compound, symmetry, case, theory, remark, magnetic moment [μB per atom]
Fe2Co3Pt, P4mm, -, BLYP, -, 1.82
RuCoAl, Cmcm, (001) in-plane biaxial strain of +1.6%, optB88-vdW, -, 0.70
MnTiF6 (manganese(II) hexafluorotitanate), Fm-3m, "+2% [111] uniaxial strain, lateral dimensions fixed", MS-B86bl, -, 0.62
Ti2Cu3Ga, P4/mmm, on the lattice of Ti2Ru3Ga, rVV10, -, 0.18
Zr2VMo, Fm-3m, -, TPSS, not the ground state, 0.73
LaNiO3, R-3c, -, hybrid DFT (HSE06), -, 0.20
Eu2FeH6, Fm-3m, "(001) plane strained biaxially by +1%, remaining dimensions unchanged", DFT (PBEsol), -, 1.56
Au2CrO2, P-3m1, (0001) in-plane biaxial strain of +1%, DFT (r2SCAN), "doubtful: the k-mesh, or the interpolation on it, may be too coarse", 0.54
LaMn2AlGaC, P4mm, -, DFT (LDA), -, 0.26
Mn3HgTe4, P1, +3% uniaxial strain parallel to [010], DFT (r2SCAN), -, 0.00
ScIrCo4, F-43m, -, DFT (PBEsol), -, 1.08
MgMo2Se4, Fd-3m, -, PBEsol+SOC, not the ground state, 0.81